{"compound": "BaMgAg2", "space_group": "#166", "method": "r²SCAN", "remark": "without LO-TO splitting", "top zone-centre optical mode [cm-1]": 230}
{"compound": "Y2Te3", "space_group": "#70", "method": "DD-RSH-CAM", "calculated direct band gap [eV]": 1.414}
{"compound": "ordered GeS0.5TeSe0.5", "space_group": "#8", "method": "LDA", "electronic density of states near the Fermi level (within about 0.4 eV) [states/eV per atom]": 0.409}
{"compound": "Cd2SiS4", "space_group": "#121", "method": "r2SCAN+D3(BJ)-ATM", "volume per atom [Å^3/atom]": 24}
{"compound": "CaZr2Ni2", "space_group": "I4/mmm", "method": "PET-OMat-S (machine-learned potential)", "elastic modulus C44 [GPa]": 36.11, "ν (Hill average)": 0.325, "longitudinal sound velocity vl (polycrystalline) [km s⁻¹]": 4.833, "S-wave velocity of the polycrystalline material [km s⁻¹]": 2.462, "Debye temperature derived from elastic moduli [K]": 299.9}
{"compound": "CoSn2", "space_group": "#140", "method": "LAK", "formation energy per atom [eV per atom]": 0.3}
{"compound": "Na3InI2Cl4", "space_group": "#2", "system": "+3% biaxial strain in the (001) plane, other dimensions held", "method": "PET-OMAD-S+D3(BJ) (machine-learned potential)", "remark": "without LO-TO splitting", "top zone-centre optical mode [cm-1]": 228}
{"compound": "Rb2CaMgBi2", "space_group": "#115", "method": "GGA-PBEsol", "remark": "doubtful", "static relative permittivity": 13}
{"compound": "cubic CaZrO3", "space_group": "#221", "method": "HSE", "calculated direct band gap [eV]": 5.337}
{"compound": "W4Ni3", "space_group": "#191", "method": "PET-OMat-S (machine-learned potential)", "Voigt–Reuss–Hill shear modulus [GPa]": 108.3, "polycrystalline Young's modulus (Hill) [GPa]": 285.7, "elastic modulus C11 [GPa]": 429.9, "elastic modulus C12 [GPa]": 226.9, "elastic modulus C13 [GPa]": 132.6, "elastic modulus C33 [GPa]": 526.7}
{"compound": "HfNbCu2Si4", "space_group": "P4mm", "system": "on the lattice of TiNbCu2Si4", "method": "r²SCAN", "ρab (phonon-limited, 300 K) [μΩ-cm]": 13.79, "c-axis resistivity due to electron-phonon scattering at 300 K [μΩ-cm]": 60.45, "λep": 0.184, "average distance an electron travels between collisions at 300 K [nm]": 18.44}
{"compound": "KSnFI2", "space_group": "#11", "method": "PBEsol+D3", "remark": "doubtful: it includes the strain energy of another functional's geometry", "formation energy per atom [eV per atom]": -1.7}